Simulation summary

formula; space group; system; method; remark; result
cubic tungsten mononitride (WN); #221; fluorine diffusing interstitially, at rest F takes a site of N and pushes that atom out; r2SCAN+rVV10 + harmonic transition-state theory on rescaled r2SCAN geometries and vibrations; "not checked against measurements; the lowest interstitial has a host atom off its site, which may take a high barrier to reach; in the undisturbed crystal it would dissolve less, bind to vacancies much more strongly and perhaps move faster; a lower path may have been missed; most of the impurity would be trapped at vacancies, so a measured diffusivity would be lower; reaching this path from the most stable site may cost more"; "log10 of the diffusivity in m²/s (100 °C) -70.8; log10 of the diffusivity in m²/s (400 °C) -42.4; log10 of the diffusivity in m²/s (800 °C) -29.3; activation energy of diffusion (Arrhenius slope at 400 °C) 4.71 eV; log10 of the diffusion prefactor D0 in m²/s (400 °C) -7.2"
an isolated pair of neutral Ti and Hf atoms; -; lowest electronic state found, spin-unrestricted; scalar-relativistic r2SCAN; -; "net number of unpaired spins (0.7 Å apart) 0.00; net number of unpaired spins (0.8 Å apart) 2; net number of unpaired spins (0.9 Å apart) 2; net number of unpaired spins (1 Å apart) 2; net number of unpaired spins (1.1 Å apart) 2; net number of unpaired spins (1.2 Å apart) 2"
ZnO; P63mc; wurtzite structure, in shear on (10-11) along [-12-10], other stresses relaxed; r²SCAN; not checked against measurements; engineering shear strain at the peak stress 26.4 %
the gas-phase ligand exchange Pt(CH2CHCH2)2 + SiH2Cl2 → Pt(CH2CHCH2)Cl + SiH2ClCH2CHCH2; -; -; PW6B95-D3(BJ)//ωB97X-D3(BJ); not checked against measurements; reaction enthalpy at 298 K 63.3 kJ/mol
gaseous PdI2; -; name: palladium diiodide; ωB97X-D3(BJ); -; "Pd-I distance (center to ligand) 2.448 Å; I-Pd-I angle 85 degrees"
TiN(111) with 1 ML NH on the next N sites and adsorbed B2H6; -; coverage 1.08 per nm², intact; r2SCAN+rVV10; "not checked against measurements; an idealized termination"; adsorption energy (negative if bound) -0.30 eV
cubic copper (Cu); #225; boron interstitial at the 60-degree dislocation with a 1/2⟨110⟩ Burgers vector, Burgers vector 1/2⟨110⟩, line along ⟨110⟩, glide plane (111), one defect per 7.6 Å of line; GGA-PBEsol; -; "distance from B to its nearest atom (at the core) 1.95 Å; Löwdin charge of B (at the core) -1.53 e; distance of its best site from the core's centre 4.9 Å; excess Voronoi volume of its best site in the clean core 2.5 %"
β-Si3N4; P63/m; Re on Si's site, net spin 1 μB at charge -4 and 2 μB at charge -5, in a metastable form at charge -4; HISS; "one charge is never the lowest (negative U); a lower electronic state was found; an unsure charge correction; such barriers missed their lab check, and real ones can be far lower"; "classical capture barrier from the configuration-coordinate curves (electron capture at charge -4) 0.41 eV; Marcus capture barrier (electron capture at charge -4) 0.42 eV"
atomic carbon adsorbed as a layer on Ni/Si-terminated NiSi(111); -; 1.16 nm² cell; RPBE//rev-vdW-DF2; "not checked against measurements; the surface itself rearranges; at best metastable in rev-vdW-DF2"; mean formation energy per adsorbate (13.0 per nm², against CH4(g) and H2(g)) 2.73 eV
amorphous InGaZnO_x (In/Ga/Zn molar ratio 2/1/2); -; "O atom (bonded to 1 Ga and 2 Zn; 4.00 Å from the defect) at an O vacancy (charge +2; the missing O was bonded to 3 In; nearest metals In at 2.2 Å, In at 2.9 Å, In at 3.0 Å, Zn at 3.1 Å and Ga at 3.6 Å)"; r²SCAN; "such values missed their lab check; a learned potential made the glass"; "quadrupole coupling C_Q of ¹⁷O 4.89 MHz; field-gradient asymmetry η 0.26"
CuAu-type GaInAs2; -; arsenic antisite on the indium site (As_In), In and Ga in alternate (001) planes (the real alloy is mostly random), charge +2, atom: Ga with 4 As at 2.45 to 2.57 Å, 4.2 Å from the defect; PBEsol ΔSCF on r2SCAN geometries; "such values missed their lab check, which had only other elements; one k-point can split like atoms by about 0.3 eV"; core-level Ga 2p binding-energy shift (relative to the perfect crystal) 0.44 eV
hydroxylated monoclinic HfO2(-111) surface (2.3 terminal OH/nm², 2.3 bridging OH/nm²); -; "surface Hf atom (bonded to 6 O and H; 1.6 Å below the adsorbate-free surface's top heavy atom) beside the adsorbed product of the step O-Hf(NEtMe)3* → O-HfH(NEtMe)2* + MeN=CHMe (earlier: Hf(NEtMe)4 binds at O-H and loses NEtMe as HNEtMe), coverage 0.76 per nm²"; PBEsol ΔSCF on r2SCAN+rVV10 geometries; "its lab check passed, but had no case like this; the product may have lower forms; less sure for a transition metal in a compound"; core-level Hf 4f7/2 binding-energy shift (relative to the substrate's own line) -0.05 eV